crystal, system, functional, remark, mean ICOHP of the intact back bonds to C before the modification (lifted surface Si bonded to 2 Cl of the added atoms) [eV], mean ICOHP of the intact back bonds to C after the modification (lifted surface Si bonded to 2 Cl of the added atoms) [eV]
clean 4H-SiC(112̄0) after uptake of 11.2 HCl/nm², simulation cell with a 1.07 nm² cross-section parallel to the surface, r²SCAN+rVV10, "a rebuilt layer, which a real surface needn't reach; from a provisional projection", -9.25, -6.94